Compound & Space group & Method & Theoretical VBM–CBM gap [eV] \\
\hline
Pd$_5$Ti$_2$Zr & I4/mmm & r2SCAN meta-GGA & 0.00 \\